First-principles data

ZrTiGeSi3 (space group C2), -1% biaxial strain in the (001) plane by GGA-PBE -> density of states within about 0.2 eV of the Fermi level 0.359 states/eV per atom, energy relative to the unstrained cell 2.907 meV/atom, mean in-plane stress, positive in tension -2.989 GPa
Ag$_{2}$CuSn (space group P3m1, No. 156), pressure: 10 GPa by GGA-PBE -> density of states within about 0.2 eV of the Fermi level 0.298 states/eV per atom
Ta$_{2}$As$_{3}$ (space group C2/m, No. 12) by GGA-PBEsol (remark: doubtful: the average over energy may be far from the value at the Fermi level itself, and can even change the other way) -> density of states within about 0.2 eV of the Fermi level 0.408 states/eV per atom
Ce3Al (space group Pm-3m) by LDA -> density of states within about 0.2 eV of the Fermi level 3.135 states/eV per atom, mean Fermi velocity 1.404 10⁵ m/s
RuIr (space group P-6m2), -0.5% biaxial strain in the (10-10) plane by GGA-PBEsol -> density of states within about 0.2 eV of the Fermi level 0.846 states/eV per atom, mean Fermi velocity 5.690 10⁵ m/s, energy relative to the unstrained cell 1.721 meV/atom, mean in-plane stress, positive in tension -3.984 GPa
ordered PtNiSi$_{0.5}$Ge$_{1.5}$ (space group Pm, No. 6) by r2SCAN+rVV10 -> density of states within about 0.2 eV of the Fermi level 0.316 states/eV per atom
Ti$_{2}$CSn MAX phase (space group P6$_{3}$/mmc, No. 194), +2.25% [0001]/[1$\bar{1}$00] shear strain by PW91 -> density of states within about 0.2 eV of the Fermi level 0.475 states/eV per atom
IrCu$_{2}$Al$_{3}$ (space group Cmmm, No. 65), (001) biaxial strain, ε = +3.6% by LDA -> density of states within about 0.2 eV of the Fermi level 0.271 states/eV per atom, energy relative to the unstrained cell 18.37 meV/atom, mean in-plane stress, positive in tension 6.596 GPa
Ni$_{4}$ZnO$_{5}$ (space group Immm, No. 71), (001) biaxial strain, ε = +1% by GGA-PBE -> density of states within about 0.2 eV of the Fermi level 0.297 states/eV per atom, spin polarisation near the Fermi level 8.89 %, largest spin moment on one atom 1.564 μB, energy relative to the unstrained cell 1.318 meV/atom, mean in-plane stress, positive in tension 2.493 GPa
NiAs-type MoN, biaxially strained by +2.25% in the (0001) plane, cell otherwise fixed by r²SCAN -> density of states within about 0.2 eV of the Fermi level 0.482 states/eV per atom, mean Fermi velocity 6.836 10⁵ m/s, energy relative to the unstrained cell 24.14 meV/atom, mean in-plane stress, positive in tension 16.31 GPa
Hf$_{2}$NbN$_{3}$ (space group P$\bar{3}$m1, No. 164), cell parameters taken from Hf$_{2}$ZrN$_{3}$ by r2SCAN+rVV10 -> density of states within about 0.2 eV of the Fermi level 0.326 states/eV per atom
MnP-type NiSi (space group Pnma), -3% biaxial strain in the (010) plane, other dimensions held by GGA-PBEsol (remark: doubtful: the k-mesh, or the interpolation on it, may be too coarse) -> density of states within about 0.2 eV of the Fermi level 0.226 states/eV per atom
B2 PdMn (space group Pm-3m) by WC (remark: not the ground state) -> density of states within about 0.2 eV of the Fermi level 0.562 states/eV per atom, mean Fermi velocity 5.913 10⁵ m/s, spin polarisation near the Fermi level -41.74 %, largest spin moment on one atom 3.847 μB [expt.: PdMn (P4/mmm): ordered moment 4.4 μB (for Mn, neutron diffraction)]
PbSi$_{4}$C$_{2}$Ge$_{3}$ (space group R3m, No. 160), (0001) biaxial strain, ε = +2.4% by GFN1-xTB (tight binding) -> density of states within about 0.2 eV of the Fermi level 0.215 states/eV per atom
ZrPtGe2 (space group Pmn21), +3% shear strain between [010] and [100] by GGA-PBE -> density of states within about 0.2 eV of the Fermi level 0.409 states/eV per atom, energy relative to the unstrained cell 2.951 meV/atom, shear stress 1.737 GPa
Ag$_{3}$As (space group P6$_{3}$/mmc, No. 194) by rSCAN -> density of states within about 0.2 eV of the Fermi level 0.172 states/eV per atom